DFT results

## H-terminated Si(100)-(2×1) (one H per dimer atom), surface Si atom (bonded to 3 Si, and to O of the adsorbate; level with the adsorbate-free surface's top heavy atom) beside reacted hexafluoroacetylacetone (enol) (turned into C5H3F6O2 (with H from the slab, on Si)), at a coverage of 0.85/nm²
PBEsol ΔSCF on r2SCAN+rVV10 geometries results
remark: its lab check passed, but had no case like this; other products may be lower
binding energy E_b of the silicon 2p3/2 level with respect to the vacuum level of the surface without adsorbates (calibrated to one measured line): 104.93 eV
ΔBE(Si 2p3/2) vs. the substrate peak: 0.94 eV

## gallium nitride (P6₃mc), P on N's site at the extrinsic stacking fault on (0001), charge state 0
r2SCAN results
Bader charge of P at the site nearest the fault plane: -1.09 e
shortest interatomic distance from P at the site adjacent to the fault plane (closest site): 2.198 Å
Bader charge of P far from the fault: -1.11 e
shortest bond length of P in the bulk-like region away from the fault: 2.2 Å
relaxation volume at a bulk-like site far from the fault plane: 14.4 Å³

## bulk In2O3 (Ia-3), etch reaction 1/2 In2O3(s) + 3 HCl(g) + 2 CH3CN(g) → InCl3(CH3CN)2(g) + 1.5 H2O(g)
RPBE//r2SCAN+rVV10 results
remark: only r2SCAN+rVV10 has a lab check's verdict
overall reaction energy per atom removed: -2.02 eV

## the aqueous equilibrium [Cu(H2O)4]⁺ + C5H8NO2⁻ ⇌ [Cu(C5H8NO2)(H2O)] + 3 H2O, ligand, in any protonation state: L-prolinate
ωB97M-V/C-PCM//B3LYP-D4 with no outer waters results
remark: the same calculation in ωB97M-V/SMD missed its lab check
log10 of the complex formation constant at 25 °C: 12.9

## Rh(C₂H₅)(PF₃)₂(a) → Rh(PF₃)₂(a) + C₂H₅(a), RhAl(110), Al/Rh termination
rev-vdW-DF2 results
Rh–C distance in the transition state, breaking bond: 2.40 Å
magnitude of the TS imaginary frequency with the slab atoms held fixed: 145 cm^-1
q_Bader(ads) at the TS: -1.28 e
zero-point energy correction to the forward activation energy: -0.06 eV

## pristine α-Al₂O₃(0001), surface O atom (bonded to 2 Al, and to C of the adsorbate; 0.5 Å above the adsorbate-free surface's top heavy atom) beside reacted CF2 (split into CF (on Al and O) and F (on Al)), at a coverage of 0.73/nm²
HSE06 ΔSCF on r2SCAN+rVV10 geometries results
remark: its lab check passed, but had no case like this; other products may be lower
binding energy E_b of the oxygen 1s level with respect to the vacuum level of the surface without adsorbates (calibrated to one measured line): 538.54 eV
ΔBE(O 1s) vs. the substrate peak: 3.30 eV

## B-site Na substitutional in a freestanding hexagonal BN sheet
rev-vdW-DF2 results
remark: a lower bound, as the guest's own compounds aren't counted; not checked against measurements
formation energy of the neutral defect, B-rich, relative to body-centred cubic Na: 6.95 eV
formation energy of the neutral defect, N-rich, relative to body-centred cubic Na: 4.40 eV

## gas-phase dissociation Sn(iPr)⁺ → Sn⁺ + iPr
ωB97M-V//ωB97X-D3(BJ) results
remark: not checked against measurements
reaction energy for dissociation at 0 K: 2.34 eV

## pyrrole adsorbed on bare Mo(110), molecularly adsorbed at 0.89 per nm²
rev-vdW-DF2 results
remark: the same calculation in r2SCAN+rVV10 missed its lab check
E_ads (negative for stable adsorption): -2.26 eV

## HCN on Si-terminated TaSi₂(10-12)
detailed balance with unit sticking on rev-vdW-DF2 results
remark: this method missed its lab check on binding energies
log10 of the rate constant for desorption in s⁻¹ at 200 °C: -4.0
log10 of the rate constant for desorption in s⁻¹ at 300 °C: -0.3
log10 of the rate constant for desorption in s⁻¹ at 400 °C: 2.3

## gas-phase reaction HfCpCl3 + Si(OH)3(Si(OH)3) → Hf(Si(OH)3)CpCl2 + SiCl(OH)3, second reactant: a molecular model of an oxygen vacancy, which is an Si-Si bond; surface modeled: silica
r2SCAN-D4//ωB97X-D3(BJ) results
remark: not checked against measurements
reaction enthalpy ΔH_r (298 K): 78.9 kJ mol⁻¹

## isolated slab with 8 metal-atom layers built from bulk ferroelectric Pca21 HfO₂ in the (111) orientation, bulk P along [001], 4 surface oxygen per face per 45 Å² cell replaced, each by 2 fluorine atoms
one-shot HSE06 on r2SCAN+rVV10 orbitals and geometries results
remark: not checked against measurements; the k-mesh can miss a band edge
electron affinity from the bulk CBM at the positive polar surface: 2.33 eV
χ (bulk CBM, P⁻ surface): 4.69 eV

## rutile (titanium dioxide), Asᵢ center
DD-RSH-CAM results
remark: this charge state isn't settled
nearest-neighbour As–O distance, charge state +5: 1.74 Å
nearest-neighbour As–O distance, charge state +3: 1.76 Å
nearest-neighbour As–O distance, charge state 0: 1.79 Å

## low-density non-crystalline InGaZnO₄ (mass density 5.24 g/cm³), O atom (bonded to 2 In and 1 Ga; 3.05 Å from the defect) at an O vacancy (charge +2; the missing O was bonded to 2 In and 2 Zn; nearest metals Zn at 2.3 Å, In at 2.5 Å, Zn at 3.1 Å, Ga at 3.3 Å and In at 3.3 Å)
r2SCAN results
remark: such values missed their lab check; a learned potential made the glass
C_Q (e²qQ/h) of ¹⁷O: 5.43 MHz
electric field gradient asymmetry parameter: 0.14

## the asymmetric 46.4° grain boundary (12 -11 5)/(16 -3 -5) (Σ29) in fcc Cu
r2SCAN results
distance from the center of the largest interstitial hole to the nearest nucleus: 1.95 Å

## CHNH₂(ads) → CNH₂(ads) + H(ads) on the Ru(0001) surface
rev-vdW-DF2 results
C–H distance in the transition state, breaking bond: 1.44 Å
magnitude of the TS imaginary frequency with the slab atoms held fixed: 675 cm^-1
q_Bader(ads) at the TS: -0.33 e
zero-point energy correction to the forward activation energy: -0.13 eV

## gas-phase dissociative electron attachment e⁻ + GeMe2(NMe2) → GeMe(NMe2)⁻ + CH3
PBE0-D3(BJ)//ωB97X-D3(BJ) results
remark: not checked against measurements
thermochemical threshold at 0 K: 1.39 eV

## Ag_i in amorphous Ru₈₀P₂₀, relaxed from the largest voids, site-averaged
PBEsol on r2SCAN geometries results
remark: not checked against measurements; a learned potential made the glass
E_sol vs. bulk Ag: 1.58 eV
formation energy of the saddle-point configuration of the lowest-barrier hop, with μ_Ag = E(bulk Ag): 3.40 eV

## β-gallium(III) oxide (C2/m), C_{O}-C_{O}, charge -1, at a 3-fold site of O, Ci but nearly C2h symmetry
RPBE at r2SCAN's lattice results
bond length r(C–C) in the defect center: 1.469 Å

## gaseous CoCp(C2H4)2⁺, doublet, cation of: (cyclopentadienyl)bis(ethylene)cobalt
ωB97X-D3(BJ) results
zero-point vibrational energy: 5.311 eV

## beta1-Cu₃Al, r2SCAN-relaxed structure
HSE06 + Boltzmann transport with a constant relaxation time results
remark: the same calculation in r2SCAN missed its lab check on Hall coefficients for a constant mean free path; the lattice has imaginary phonons at 295 K in one or more functionals
ordinary low-field Hall coefficient R_H at 295 K (negative for electrons): 0.181 ×10⁻¹⁰ m³/C

## Si-Si scission by HF₂⁻(aq) (Si model cluster: Si(SiH₃)₂(OH)-SiH₃), with 4 extra explicit water molecules and 1 M etchant, via an associative route
ωB97M-V/C-PCM//B3LYP-D4 results
remark: this method missed its lab check
free energy of the pre-reaction complex with respect to the isolated reactants at 25 °C: 19.8 kJ mol⁻¹
ΔG‡(TS1) relative to separated reactants (Si–F formation + 2 H transfers, 25 °C): 51.0 kJ mol⁻¹
G(first intermediate, adduct) − G(separated reactants) at 25 °C: 34.4 kJ mol⁻¹
ΔG(IM2) relative to isolated reactants (bond cleaved, new group on central atom, T = 25 °C): 63.4 kJ mol⁻¹
free energy of the third transition state (2 hydrogen transfers) relative to the isolated reactants at 25 °C: 70.7 kJ mol⁻¹
Gibbs energy ΔG of the post-reactive complex relative to the reactants at infinite separation (25 °C): -91.0 kJ mol⁻¹

## initially bare RuO2(110), after replacing 3.4 O per nm² by 2 Cl each, 1.18 nm² cell
r2SCAN+rVV10 results
remark: from a provisional projection; its electronic state is in doubt
initial-state average ICOHP of the back bonds to O left unbroken, for surface Ru that gains 1 added Cl neighbours: -4.05 eV
⟨ICOHP⟩ of intact Ru–O backbonds, after modification, surface Ru with 1 added Cl: -4.00 eV

## twin boundary on (31-42) in WC-type MoP
PBEsol results
remark: not checked against measurements
GBE (grain boundary energy): 1.932 J m⁻²